Computed values

When Zn2AlPN4 [I-4] is calculated with AM05, the formation enthalpy is -0.83 eV atom⁻¹.
We ran PET-OMat-S (machine-learned potential) on half-Heusler HfRhAs [F4̄3m] and found that its formation enthalpy is -0.95 eV atom⁻¹.
When Co₂Al₂GaSi [Imma] is calculated with GAM, the formation enthalpy is -0.24 eV atom⁻¹.
When HgMg₃Se₃Te [P3m1] is calculated with DFT-HSE06, the formation enthalpy is -1.08 eV atom⁻¹.